| Formula | Space group | Case | Method | Remark | Result |
|---|---|---|---|---|---|
| In₄TeSeS₂ | P3m1, no. 156 | +2% (0001) biaxial strain | MACE-MPA-0+D3(BJ) (machine-learned potential) | - | strain energy per atom 5.463 meV per atom; mean in-plane stress σ∥ (positive = tensile) 1.407 GPa |
| Ag₂LiScCl₆ | Fm-3m, no. 225 | under 4.5 GPa | r2SCAN meta-GGA | - | directional harmonic mean hole mass ⟨1/mh*⟩⁻¹ 1.192 m₀ |
| ZnSiCS | P3m1, no. 156 | - | MACE-MPA-0 (machine-learned potential) | - | compression modulus 111 GPa |
| AlZn | P-6m2, no. 187 | - | PET-MAD-S 1.6 (machine-learned potential) | - | volume 15.5 Å³ per atom |
| rock-salt zirconium nitride | Fm-3m, no. 225 | under 8 GPa | TPSS | - | density of states within about 0.2 eV of the Fermi energy 0.325 states/eV per atom; ⟨vF⟩ 10.39 10⁵ m/s |
| AgTl | P4/mmm, no. 123 | - | PET-OMat-S (machine-learned potential) | doubtful: it relaxed to a cell whose proportions differ from the given one's by over 8% | volume 23.8 Å³ per atom |
| FeCo₂Ni | P4/mmm, no. 123 | - | EAM (force field) | - | volume 11.2 Å³ per atom |
| Sn₂PNCl₂ | - | 2D slab | DFT (PBEsol) | doubtful | ionization energy 5.70 eV |